Computed values

According to r²SCAN+rVV10, Fr3Ca2I2Cl5 (I4/mmm, tetragonal) has a m_h (∥ ab) of 1.4 m_0.
At the r²SCAN+rVV10 level, LaSbOTe2 (P4/nmm, tetragonal) shows a La 5d contribution to N(E_F) in states per eV per La atom of 0.004, a La 4f contribution to N(E_F) in states per eV per La atom of 0.001, a Sb 5s contribution to N(E_F) in states per eV per Sb atom of 0.007, a Sb 5p contribution to N(E_F) in states per eV per Sb atom of 0.032, an O 2p contribution to N(E_F) in states per eV per O atom of 0.001 and a Te 5s contribution to N(E_F) in states per eV per Te atom of 0.001.
According to DFT-r2SCAN, Sc4GaN2S (P-6m2, hexagonal) has a K_0 of 130 GPa.
According to DFT-r2SCAN, Sn15Os3O14 (Cm) has a mean net atomic charge of Sn from Bader analysis of 1.45 e, a mean net atomic charge of Os from Bader analysis of -1.07 e and a mean net atomic charge of O from Bader analysis of -1.32 e.
According to r²SCAN+U, BaBe2VF8 (R-3, rhombohedral) has a m_h (∥ ab) of 45 m_0.
According to DFT-HSE06, CuPd2F6 (C2/c, monoclinic) has a calculated minimum direct energy gap of 2.92 eV.
At the r²SCAN+rVV10 shifted to the HSE06 gap level, Tl2TbDyS4 (P2/m) shows a n_b(589 nm) of 2.73, a refractive index along the a axis at 589 nm of 2.73 and a RI (λ = 589 nm, ⊥ ab plane) of 2.82.
At the DFT-r2SCAN level, TaCoSi (Pnma, orthorhombic) shows a C11 of 433 GPa, a C12 of 175 GPa, a C13 of 145 GPa, a C22 of 389 GPa, a C23 of 187 GPa and a C33 of 439 GPa.
According to DFT-r2SCAN, HfZr6Nb (Amm2, orthorhombic) has a calculated band gap of 0.0 eV.
According to DFT-r2SCAN, FrLiAm2O4 (Cmcm) has an average volume of francium atoms by Bader partitioning of 33.3 Å³, an average volume of lithium atoms by Bader partitioning of 2.9 Å³, an average volume of americium atoms by Bader partitioning of 18.8 Å³ and an average volume of oxygen atoms by Bader partitioning of 14.9 Å³.
At the r²SCAN+rVV10 level, RbK3In2Cl6 (C2/m, monoclinic) shows a valence-band separation E_v1 − E_v2 of 0.00 eV.
At the DFT-r2SCAN level, NaBaP3O9·3H2O (P-1, triclinic) shows a valence-band separation E_v1 − E_v2 of 0.01 eV.
According to DFT-r2SCAN, MgPt5Zn2 (I4/mmm, tetragonal) has a volume-normalized absorption cross section of a small nanosphere in water (400–700 nm) of 14 μm²/μm³ and a volume-normalized absorption cross section of a small nanosphere in water (700–1350 nm) of 4.3 μm²/μm³.
At the r²SCAN+rVV10 level, Li2Sr3Mg2Bi4 (P-3m1, trigonal) shows a valence-band separation E_v1 − E_v2 of 0.00 eV.
At the DFT-r2SCAN level, SrTaO2N (C2221, orthorhombic) shows a number of 5d electrons per tantalum atom in filled states of 2.5, a centroid of the occupied Ta 5d PDOS (E_VBM = 0) of -4.31 eV, a number of 2p electrons per oxygen atom in filled states of 5.1, a centroid of the occupied O 2p PDOS (E_VBM = 0) of -3.70 eV, a number of 2p electrons per nitrogen atom in filled states of 4.3 and a centroid of the occupied N 2p PDOS (E_VBM = 0) of -2.35 eV.
According to DFT-r2SCAN, Sc2ZrN (Immm, orthorhombic) has an absorptive part of the interband relative permittivity at 0.5 eV of 25, an absorptive part of the interband relative permittivity at 0.75 eV of 21, an absorptive part of the interband relative permittivity at 1 eV of 28, an absorptive part of the interband relative permittivity at 1.25 eV of 22, an absorptive part of the interband relative permittivity at 1.5 eV of 17 and an absorptive part of the interband relative permittivity at 2 eV of 16.